Simulation summary

IrGd2O5 in No. 2 was studied in r2SCAN, where its formation energy from the elements equals -2.52 eV/atom.